Crystal	Symmetry	System	Method	Result	lab value
GaSeTeTl	P$\bar{6}$m2, #187	-3% equibiaxial strain in (0001)	PBE+D3(BJ)	lattice constant a 4.002 Å; lattice constant c 16.77 Å; density 6.865 g/cm³; mean distance to the nearest neighbour 2.627 Å; shortest distance from Tl to its first shell of neighbours 2.703 Å; longest distance from Tl to its first shell of neighbours 2.841 Å	-
YIn2Al2N5	Cm	+1% uniaxial strain along [010]	PBE	lattice constant a 11.40 Å; lattice constant b 3.432 Å; lattice constant c 8.406 Å; density 5.221 g/cm³; mean distance to the nearest neighbour 1.999 Å; shortest distance from Al to its first shell of neighbours 1.897 Å	-
Ge3Ga2Te6	R3m	+3% biaxial strain in the (0001) plane	rev-vdW-DF2	lattice constant a 4.235 Å; lattice constant c 59.37 Å; density 6.066 g/cm³; mean distance to the nearest neighbour 2.856 Å; shortest distance from Te to its first shell of neighbours 2.834 Å; longest distance from Te to its first shell of neighbours 3.022 Å	-
C$_3$Ge$_3$Si$_4$Sn$_2$	P3m1, #156	-	rev-vdW-DF2	lattice constant a 3.384 Å; lattice constant c 21.19 Å; density 4.771 g/cm³; mean distance to the nearest neighbour 2.133 Å; shortest distance from Sn to its first shell of neighbours 2.098 Å; longest distance from Sn to its first shell of neighbours 2.279 Å	-
InN$_6$Sc$_5$	C2/m, #12	-1.6% equibiaxial strain in (001)	PBE	lattice constant a 16.41 Å; lattice constant b 3.173 Å; lattice constant c 5.613 Å; density 5.081 g/cm³; mean distance to the nearest neighbour 2.222 Å; shortest distance from In to its first shell of neighbours 2.283 Å	-
CoMg$_2$O$_8$V$_2$	Cmce, #64	-	PBE+U	lattice constant a 6.105 Å; lattice constant b 11.60 Å; lattice constant c 8.410 Å	-
Al$_4$As$_3$P	Pmm2, #25	+1.5% equibiaxial strain in (001)	r2SCAN	lattice constant a 4.037 Å; lattice constant b 8.078 Å; lattice constant c 5.537 Å; density 3.344 g/cm³; mean distance to the nearest neighbour 2.429 Å; shortest distance from Al to its first shell of neighbours 2.393 Å	-
low cristobalite (silicon(IV) oxide)	-	+1.2% equibiaxial strain in (001)	PBE	lattice constant a 5.153 Å; lattice constant c 7.136 Å; density 2.107 g/cm³; mean distance to the nearest neighbour 1.625 Å; shortest distance from Si to its first shell of neighbours 1.625 Å; longest distance from Si to its first shell of neighbours 1.625 Å	unstrained SiO2 (cristobalite, P41212): density = 2.26 g/cm³ (X-ray density, phase in fly ash sintered at 1200 C, X-ray diffraction); unstrained SiO2 (α-cristobalite, P41212): a = 4.97, c = 6.93 Å (298 K)
Dy$_2$MgMn$_2$	P4/mbm, #127	-	PBE	lattice constant a 7.590 Å; lattice constant c 3.864 Å	-
PtSi$_4$Ti$_3$	P2$_1$/m, #11	under uniaxial strain of +1.2% in the [100] direction	PBE	lattice constant a 6.794 Å; lattice constant b 3.687 Å; lattice constant c 9.619 Å; density 6.220 g/cm³; mean distance to the nearest neighbour 2.487 Å; shortest distance from Ti to its first shell of neighbours 2.504 Å	-
Si$_2$TiZr	Pmmm, #47	-	PBE	lattice constant a 3.788 Å; lattice constant b 3.873 Å; lattice constant c 4.469 Å; density 4.946 g/cm³; mean distance to the nearest neighbour 2.709 Å; shortest distance from Si to its first shell of neighbours 2.709 Å	-
Sr4Fe6O13	Fmm2	-	PBE+U	lattice constant a 13.38 Å; lattice constant b 13.39 Å; lattice constant c 9.461 Å	-